First-principles data

## Si on Al's site near the interface of amorphous Al2O3 on amorphous SiO2, 1.7 Å into the amorphous Al2O3 from interface 2, at a site bonded to 4 O
TASK results
remark: one site in one model; includes a wider rearrangement of the stack; not converged with the cell's size; an unsure charge correction; the same calculation in HSE06 missed its lab check
E(+1/-1) − EV, with EV of amorphous Al2O3: 3.78 eV